Calculated properties

| crystal | symmetry | functional | remark | E_f [eV atom⁻¹] |
|---|---|---|---|---|
| Cu1 Ni3 O4 | Fmmm, #69 | LDA | doubtful: it includes the strain energy of another functional's geometry | -1.0 |
| Fe4 Ga3 Ir2 Ru2 Ti4 Zn1 | Fmm2, #42 | PBEsol | - | -0.5 |
| Cu1 Ge4 | P3121, #152 | LDA | doubtful: it includes the strain energy of another functional's geometry | 0.2 |
| Al1 V3 | Fm-3m, #225 | PBEsol | - | -0.1 |
| Ga3AlPSb3 | P3m1 | SevenNet-l3i5 (machine-learned potential) | - | -0.2 |
| Br4 Co1 Cr3 Te4 | P1, #1 | HSE06 | doubtful: it includes the strain energy of another functional's geometry | -0.7 |
| MgCu2SiSTe3 | Cm | LDA | - | -0.4 |
| Cs6BiSbTe6 | R3m | MACE-MPA-0+D3(BJ) (machine-learned potential) | - | -0.8 |
| Al1 Ca6 Ga1 | I4/mmm, #139 | PBEsol | - | -0.2 |
| Mg2 S1 Te1 | Cmmm, #65 | r²SCAN | - | -1.3 |
| LaAg8Te6 | R-3 | MACE-MPA-0 (machine-learned potential) | - | -0.3 |
| Al2 C2 Ta1 Ti3 | P3m1, #156 | PBEsol | - | -0.7 |